Computed values

| Crystal | Space group | Functional | Result |
|---|---|---|---|
| MgMnO2 | Pmmn | r2SCAN+U | DOS effective mass m_d* of the conduction band 0.35 m0; effective density of states in the conduction band at 300 K 5.1e+18 per cm³; energy separation to the next conduction band of the same spin 1.41 eV; m_h 2.5 m0; valence-band density-of-states effective mass 5.2 m0; valence-band effective DOS at 300 K 3e+20 per cm³ |
| Cs4HBr2F | P2/m, #10 | r2SCAN+rVV10 | occupation n_2p per F atom 5.9; normalized first moment of the occupied F 2p projected density of states about the VBM -2.82 eV |
| Pa2TeCl8 | C2/m, #12 | r2SCAN+SOC | spin splitting of the valence band 0.00 meV; valence-band linear Rashba/Dresselhaus spin-splitting coefficient 0.00 eV Å; spin splitting Δ_CB 0.00 meV; k-linear conduction-band spin-splitting coefficient 0.00 eV Å |
| Sc4Ni2PtCu | R-3m, #166 | DFT-r2SCAN | reflection dip wavelength λ_dip 420 nm; minimum reflectance of the dip 31 % |
| La2NiIr3Sn4 | P-4m2 | DFT-r2SCAN | mean Bader effective charge Q_B of La 1.63 e; mean Bader effective charge Q_B of Ni -0.28 e; mean Bader effective charge Q_B of Ir -1.48 e; mean Bader effective charge Q_B of Sn 0.36 e |
| Ba2Ag2NiO2Se2 | I4/mmm | DFT-r2SCAN | conduction-band effective mass parallel to the ab plane 1.9 m0; electron m* (∥ c) 0.49 m0 |
| Ac2O(CN2)2 | C2/c, #15 | DFT-r2SCAN | cell volume per atom 15.2 Å^3/atom |
| Zr2Pd2P3 | C2/m, #12 | DFT-r2SCAN | E_form -1.07 eV atom⁻¹ |